Compound  Space group  Method  Result
Pd₂Zn₂In  P4/mbm  r²SCAN  absorption cross section per unit volume of a small sphere in water from 400 to 700 nm 19 μm²/μm³; absorption cross section per unit volume of a small sphere in water from 700 to 1350 nm 6.1 μm²/μm³
La₂Pd₃Ge₄Si  P-4m2  r²SCAN  formation energy per atom -0.8 eV per atom
YScNi₂B₂C₂  P4mm  r²SCAN  average interband ε₂ between 800 and 2500 nm 21
Y₅AsSe₅  C2/m  r2SCAN+rVV10  formation energy per atom -2.1 eV per atom
SrYMg4  F-43m  r²SCAN  atomic volume 28 Å³ per atom
Na₂Ca₂NpO₆  C2/m  r²SCAN  conduction-band effective mass along the bc-plane normal 18 m_0; electron effective mass me* along the b direction 20 m_0; electron effective mass along c 30 m_0
CoTiNbO6  P42nm  r2SCAN+U  in-plane electron effective mass m*ab 1.2 m_0; electron effective mass along c 0.90 m_0
LaVOS₂  C2/m  r²SCAN  magnetic moment per atom 0.0 μ_B/atom
SrW₂O₆  C2/m  r2SCAN+U  elastic tensor component C46 19.4 GPa
SrGa₃Al  I4mm  r²SCAN  DOS(EF) 0.20 per eV per atom
TiMnCo₂Rh₂Al₂  P-4m2  r²SCAN  Im ε_inter at ħω = 0.5 eV 24; Im ε_inter at ħω = 0.75 eV 21; Im ε_inter at ħω = 1 eV 24; Im ε_inter at ħω = 1.25 eV 22; Im ε_inter at ħω = 1.5 eV 22; Im ε_inter at ħω = 2 eV 24
BaMnSnS₄  Fdd2  r2SCAN+rVV10  Bader volume averaged over Ba sites 26.8 Å^3; Bader volume averaged over Mn sites 14.3 Å^3; Bader volume averaged over Sn sites 18.1 Å^3; Bader volume averaged over S sites 31.9 Å^3
Mg₂CrI₆  C2/m  r2SCAN+U+rVV10 shifted to the HSE06 gap  long-wavelength limit of the optical refractive index n∞ 2.04; high-frequency dielectric constant ε∞ 4.17; refractive index at 589 nm 2.12; birefringence in the long-wavelength limit 0.090; birefringence Δn at 589 nm 0.118; direct absorption edge (α = 1 μm⁻¹) 2.46 eV
BaMnV2O8  C2/m  r2SCAN+U  Bader volume averaged over Ba sites 25.2 Å^3; Bader volume averaged over Mn sites 6.5 Å^3; Bader volume averaged over V sites 7.6 Å^3; Bader volume averaged over O sites 15.7 Å^3
Tl₃BiPu₂S₆  C2/m  r2SCAN+rVV10 shifted to the HSE06 gap  n(589 nm) at 32° from the a axis 2.97; refractive index (589 nm, 14° from c) 3.04; refractive index nb at 589 nm 3.11
MgHfZr  P4/nmm  r²SCAN  formation energy per atom 0.0 eV per atom